Computed values

Q: What does TASK give for V_O–N complex near the a-HfO2/a-InGaZn4O7 interface (0.6 Å into the amorphous InGaZn4O7 from interface 1) (remark: one site in one model; a metastable level in HSE06; the glass itself may hold the carrier; the same calculation in HSE06 missed its lab check)?
A: The transition level above valence band of amorphous InGaZn4O7 (+1/0) is 0.60 eV and the transition level above valence band of amorphous InGaZn4O7 (0/-1) is 0.87 eV.

Task: estimate the HSE06 result for V_O + 2 H near the a-Al2O3/a-InGaZn4O7 interface (2.2 Å into the amorphous InGaZn4O7 from interface 1) (remark: one site in one model; one charge is only metastable; this method missed its lab check).
Answer: transition level above valence band of amorphous InGaZn4O7 (+2/+1) 4.21 eV